In2PbGeTe2 in Cm, #8 by rVV10 => mixing enthalpy with respect to R-3m InGeTe and R-3m InPbTe 0.478 meV/atom
(010) Y8ZnAl2 surface in C2/m, #12, d_slab = 7.6 Å by SevenNet-l3i5 (machine-learned potential) => specific surface energy 0.68 J/m2
TiSi6C7 in Imm2, #44 by HISS => calculated widest band gap in the vicinity of the Fermi level 2.445 eV, calculated energy separation between the highest filled and lowest empty states 2.445 eV
KCuS in P63/mmc, neutral Cu interstitial, 24-atom cell, from the pure elements by SevenNet-l3i5+D3(BJ) (machine-learned potential) => E_f 2.25 eV
Ba3NF3 in P21/m, P substituting for N, 1 in 4 by r2SCAN => ΔE_sub -0.64 eV
(100) Pb4CdS5 surface in Immm, #71, d_slab = 6.1 Å by r2SCAN => average nearest-neighbor distance 2.796 Å, vertical distance between the film's topmost and bottommost nuclei 4.024 Å, shortest interatomic distance d_min 2.676 Å
B2 MnRh, point defect Au_{Rh}, 1/16 substitution by r2SCAN => mean density of states in a window of roughly ±0.4 eV centred on EF 0.722 states/eV per atom, spin polarisation of the electronic states near the Fermi level 61.61 %, net spin magnetization integrated over the cell 68.3 μ_B, largest atomic spin magnetic moment 3.842 μ_B
Fe2PdPt5 in I4/mmm by r2SCAN (remark: not the ground state) => ΔHf -0.28 eV per atom
NbO in Pm-3m, #221, point defect Li_{Nb}, Li doping level: 8.33% by PBEsol+DMFT => long-time d-shell moment in the paramagnet (maximum over sites) 0.126 μ_B, largest equal-time local magnetic moment of any d shell 1.578 μ_B
Co4Ga3Ge in P4/mmm, #123, point defect Fe_{Co} (8-fold site), 1/16 substitution by SevenNet-l3i5 (machine-learned potential) => ΔE_sub 0.30 eV
(100) CdZn4Te5 surface in I-4, #82, d_slab = 4.9 Å by r2SCAN => electron affinity χ 3.37 eV
Cd2OS in Cmc21, #36, neutral point defect Va_{S}, calculated in a cell of 32 atoms by HSE06 => calculated widest band gap in the vicinity of the Fermi level 1.651 eV, calculated energy separation between the highest filled and lowest empty states 1.651 eV
(10-11) Nb2Co3Zn2 surface in R-3m, #166, d_slab = 10.7 Å by PBEsol => mean density of states in a window of roughly ±0.2 eV centred on EF 0.575 states/eV per atom, largest atomic spin magnetic moment 0.000 μ_B
In6NP5 in Pmm2, #25, point defect Fe_{In} (site 4 of 4), 1/12 substitution by r2SCAN (remark: doubtful: the moment doesn't fit the electron count, so bands are partly filled on this k-mesh) => net spin magnetization integrated over the cell 4.886 μ_B, largest atomic spin magnetic moment 3.538 μ_B
CaRu2BGe2 in P4/mmm, neutral B vacancy, 24-atom cell by SCAN => mean density of states in a window of roughly ±0.4 eV centred on EF 0.304 states/eV per atom
GeSiS3 in P21/c, #14, 2D sheet, 1-layer-thick film by rVV10 => energy of cleavage 0.37 J/m2